Simulation summary

[r2SCAN+rVV10] TiN(001) on TiO2-ended BaTiO3(001) (cubic perovskite structure): interfacial distance = 1.86 angstrom
[r2SCAN+rVV10] CuAu(101) on SiO2(001) (α-cristobalite structure): interfacial distance = 1.10 angstrom
[r2SCAN+rVV10] W(110)/CaZrO3(001) (orthorhombic perovskite structure) interface: interfacial distance = 1.87 angstrom
[r2SCAN+rVV10] In(101)/La2SiO5(−101) (X1 oxyorthosilicate structure) interface: interfacial distance = 2.28 angstrom
[r2SCAN+rVV10] Ir(111) on Ga2O3(100) (β-gallia structure): interfacial distance = 2.33 angstrom
[r2SCAN+rVV10] Ir(111)/Y2Si2O7(110) (thortveitite structure) interface: interfacial distance = 2.20 angstrom
[r2SCAN+rVV10] Ni(111)/Sc2Si2O7(110) (thortveitite structure) interface: interfacial distance = 2.03 angstrom
[r2SCAN+rVV10] Au(111)/AlF3(10−10) (rhombohedral trifluoride structure) interface: interfacial distance = 2.84 angstrom